Computed values

Compound; System; Method; Remark; Number of s electrons gained within the atom's sphere on introducing the defect
non-crystalline InGaZnO₄; "Ga atom (with a share of the trapped electrons; neighbours O at 1.94, 1.95 and 1.97 Å; nearest metal Zn at 2.44 Å; 1.47 Å from the defect) at an O vacancy holding one H (charge -1; as H on metal; the missing O was bonded to 3 In and 1 Ga; nearest metals Ga at 1.5 Å, Zn at 1.9 Å, Ga at 2.2 Å, Zn at 3.2 Å and Ga at 3.3 Å)"; r2SCAN; "a learned potential made the glass; metals trap two of the electrons, and in HSE06 such forms are almost never as stable as charge +1"; 0.11